* In in place of one Ru atom 0.3 Å below the Ru(10-11) surface: rev-vdW-DF2 h_In above the clean-surface top atomic plane 0.44 Å, shift of In from its lattice site 0.75 Å, minimum In–Ru interatomic distance 2.68 Å, Bader charge on In 0.39 e, maximum relaxation distance of any host atom 0.11 Å
* an O vacancy with added H near the interface of amorphous La2O3 on amorphous SiO2, 3.1 Å into the amorphous La2O3 from interface 1: hybrid DFT (HSE06) (remark: one site in one model) M_tot (spin) for charge state 0 1 Bohr magnetons, shortest interatomic distance from the H atom to a bonded neighbour, La, charge state 0 2.355 Å, IAO-based partial atomic charge on H at total charge 0 -0.31 e, maximum Hirshfeld spin moment on a single atom (La), charge state 0 0.20 Bohr magnetons
* polar o-phase (Pca21) ZrO2(001) with CoAl(110) top and bottom contacts shorted together, 8 cation planes thick, CsCl-type CoAl strained to fit the film, abrupt single-domain model, polarization counted from cubic fluorite, polarized from bottom to top, with one O moved from the film's outermost layer into the electrode at the bottom interface, one per 80 Å², neutral cell, planes counted from the interface that the polarization points away from: r2SCAN+rVV10 (remark: not checked against measurements; the electrode is strained by up to 6.5%) band shift due to the defect at cation plane 1, relative to E_F -0.05 eV, band shift due to the defect at cation plane 2, relative to E_F -0.06 eV, band shift due to the defect at cation plane 3, relative to E_F -0.03 eV, band shift due to the defect at cation plane 4, relative to E_F -0.02 eV, band shift due to the defect at cation plane 5, relative to E_F -0.01 eV, band shift due to the defect at cation plane 6, relative to E_F -0.01 eV
* CH3(ads) on Rh(211) precovered with cyclopentadienyl (Cp) groups at 1.7 per nm², 1.78 nm² of surface per periodic cell: rev-vdW-DF2 (remark: the search may have missed a lower arrangement of the layer) shortest C–Rh bond length between adsorbate and surface 2.10 Å, shortest H–Rh bond length between adsorbate and surface 1.93 Å, d_max(C-H) within the adsorbate 1.15 Å
* gaseous GaMe2(iPr-amd), name: (N,N'-diisopropylacetamidinato)dimethylgallium: binary-encounter-Bethe (BEB) theory on Hartree-Fock orbitals with an ωB97M-V threshold (remark: not checked against measurements) total electron ionization cross section at 50 eV 30.5 Å², total electron ionization cross section at 70 eV 32.7 Å², total electron ionization cross section at 100 eV 32.1 Å², total electron ionization cross section at 200 eV 25.8 Å², total electron ionization cross section at 500 eV 15.4 Å², total electron ionization cross section at 1000 eV 9.41 Å²
* perovskite-type CaTiO3 in which zinc replaces 1 of the titanium atoms and lanthanum replaces 2 of the calcium atoms in 8 formula units, most favorable arrangement found, cell and ions relaxed, space group P1, pseudo-cubic axes with a ≤ b ≤ c, monodomain fixed-strain response at 0 K: DFT (PBEsol) (remark: the same calculation in r2SCAN+rVV10 missed its lab check; the perovskite cell's tilts and polarity may come from its cation order; the cell is polar, so this may be a frozen ferroelectric's response; r2SCAN+rVV10 overestimates undoped CaTiO3's permittivity) large-signal permittivity along a over ±1 MV/cm 137, P(1 MV/cm) − P(0) along a in the stiffer sense 11.94 μC cm⁻², capacitive energy density at an a-axis electric field of 1 MV/cm with the stiffer polarity 5.00 J/cm³, P(1 MV/cm) − P(0) along a in the softer sense 12.07 μC cm⁻², ESD at 1 MV/cm along a (softer bias polarity) 4.94 J/cm³
* bare Si(001)-2×1, reaction B(CH3)3(g) → B(CH3)2* + CH3* (dissociative adsorption; the two halves go to the two atoms of one dimer) at whichever two nearby dimer atoms give the lowest path (bare Si and bare Si), calculated in a cell of 2.36 square nanometers: rev-vdW-DF2//r2SCAN+rVV10 (remark: r2SCAN+rVV10 missed its lab check on barriers) ΔE‡ relative to the adsorbed reactants 0.27 eV, transition state energy E_TS referenced to the non-interacting reactants -0.41 eV, E_a,rev 1.56 eV, effective barrier (largest climb from any state to a later one along the reaction path) 0.27 eV
* Co_2 on the (101) surface of α-cristobalite SiO2 bearing 4.9 Cl atoms per nm², putative global minimum, unreacted with the surface: HSE06+D3(BJ)//r2SCAN+rVV10 (remark: the same calculation in r2SCAN+rVV10 missed its lab check; an atom lies within the surface; includes the cost of raising sunken adatoms to the surface; rests on an intact structure that is metastable against reacting with the surface; the flat form may be barely stable, or a saddle) cluster binding energy per atom vs. separated adatoms on the surface (positive = bound) 0.91 eV, energy cost of splitting off one atom as an isolated adatom 1.82 eV